Calculations on a surface Ti atom (bonded to 5 N, and to S of the adsorbate; 0.1 Å below the adsorbate-free surface's top heavy atom) beside intact adsorbed thiophene on TiN(100) (clean surface) (coverage 0.86 per nm²) with r2SCAN+rVV10 yield a min. Ti-N bond distance of 2.08 angstrom, a maximum Ti–N bond length of 2.14 angstrom and a Ti–S bond length to the adsorbate of 2.57 angstrom.